Calculated properties

- Ti2SiGe(010) slab in P-6m2, thickness t = 7.0 Å: PBE D(E) averaged from about 0.2 eV below to about 0.2 eV above E_F 1.059 states/eV per atom
- Ag2Mg(001) slab in Cmcm, thickness t = 4.8 Å: PBEsol D(E) averaged from about 0.2 eV below to about 0.2 eV above E_F 0.416 states/eV per atom
- HgNa, (001) slab, about 8 Å thick, with gold in place of the outermost mercury: PBE D(E) averaged from about 0.2 eV below to about 0.2 eV above E_F 0.356 states/eV per atom
- Si3CSn2 in Imm2, (100) surface, 11.2 Å film: PBEsol (remark: doubtful) D(E) averaged from about 0.2 eV below to about 0.2 eV above E_F 0.102 states/eV per atom
- CuPt, (11-20) slab, approximately 10 Å thick, {110} in cubic notation, with silver replacing the outermost copper: RPBE D(E) averaged from about 0.2 eV below to about 0.2 eV above E_F 0.608 states/eV per atom
- silicon carbide (SiC) in P63/mmc, (10-10) surface, thickness t = 9.9 Å: PBEsol D(E) averaged from about 0.2 eV below to about 0.2 eV above E_F 0.432 states/eV per atom
- B2 ruthenium aluminide(110) slab in Pm-3m, thickness t = 6.4 Å: PBE D(E) averaged from about 0.2 eV below to about 0.2 eV above E_F 0.986 states/eV per atom
- FeB-type manganese monoboride: PBE D(E) averaged from about 0.2 eV below to about 0.2 eV above E_F 0.494 states/eV per atom, spin polarisation of the electronic states near the Fermi level 27.96 %, largest local magnetic moment (spin contribution) 1.937 μB
- Pt2SSeTe2 in P3m1, nanosheet, 2L: PBE+D3(BJ) D(E) averaged from about 0.2 eV below to about 0.2 eV above E_F 0.305 states/eV per atom
- AlAg(11-20) slab in P-6m2, thickness t = 8.9 Å: PBE+D3(BJ) (remark: doubtful) D(E) averaged from about 0.2 eV below to about 0.2 eV above E_F 0.436 states/eV per atom
- iron oxychloride (FeOCl) in Pmmn, nanosheet, 1 layer thick: rev-vdW-DF2 (remark: not the ground state) D(E) averaged from about 0.2 eV below to about 0.2 eV above E_F 1.026 states/eV per atom, spin polarisation of the electronic states near the Fermi level -46.38 %, largest local magnetic moment (spin contribution) 3.361 μB
- NiIrSi2(110) slab in Pmm2, thickness t = 4.5 Å: PBEsol D(E) averaged from about 0.2 eV below to about 0.2 eV above E_F 0.551 states/eV per atom
- ruthenium (Ru), (10-10) slab, about 9 Å thick, with molybdenum in place of the outermost ruthenium: PBE D(E) averaged from about 0.2 eV below to about 0.2 eV above E_F 1.050 states/eV per atom
- MnYSi(100) slab in P4/nmm, thickness t = 5.8 Å: PBEsol D(E) averaged from about 0.2 eV below to about 0.2 eV above E_F 0.929 states/eV per atom, spin polarisation of the electronic states near the Fermi level 15.73 %, largest local magnetic moment (spin contribution) 2.284 μB
- rock-salt GeC in Fm-3m, (001) surface, 15.2 Å film: PBEsol D(E) averaged from about 0.2 eV below to about 0.2 eV above E_F 0.400 states/eV per atom
- 1T'-molybdenum ditelluride, nanosheet, 1 layer thick: PBE D(E) averaged from about 0.2 eV below to about 0.2 eV above E_F 0.258 states/eV per atom
- ZrTi2N3 in P-3m1, (10-10) surface, 8.0 Å film: r²SCAN D(E) averaged from about 0.2 eV below to about 0.2 eV above E_F 0.445 states/eV per atom
- rhombohedral bismuth(11-20) slab, thickness t = 9.2 Å: r2SCAN+rVV10 (remark: doubtful) D(E) averaged from about 0.2 eV below to about 0.2 eV above E_F 0.197 states/eV per atom
- Co3PtPd2O6(100) slab in C2/m, thickness t = 6.3 Å: optB88-vdW D(E) averaged from about 0.2 eV below to about 0.2 eV above E_F 0.653 states/eV per atom
- CuAl(10-10) slab in R-3m, thickness t = 4.8 Å: revPBE D(E) averaged from about 0.2 eV below to about 0.2 eV above E_F 0.462 states/eV per atom
- indium phosphide (InP), (001) slab, ca. 14 Å thick: LDA D(E) averaged from about 0.2 eV below to about 0.2 eV above E_F 0.583 states/eV per atom
- NbHf3N4 in C2/m: r²SCAN D(E) averaged from about 0.2 eV below to about 0.2 eV above E_F 0.314 states/eV per atom
- iron (Fe) in Fm-3m, (001) surface, thickness t = 5.5 Å: PBEsol D(E) averaged from about 0.2 eV below to about 0.2 eV above E_F 0.804 states/eV per atom, spin polarisation of the electronic states near the Fermi level -26.73 %, largest local magnetic moment (spin contribution) 2.562 μB
- ε-Ag3Sn in Pmmn: LDA D(E) averaged from about 0.2 eV below to about 0.2 eV above E_F 0.255 states/eV per atom